Simulation summary

Formula & Space group & Case & Theory & Remark & Formation energy with Fermi level in mid gap [eV] \\
\hline
orthorhombic Cu$_{2}$MgSiSe$_{2}$S$_{2}$ & Fmm2 & substitutional zinc on the copper site, in the growth that favours it most & r2SCAN with HSE06 band edges & further charges may be stable & 0.95 \\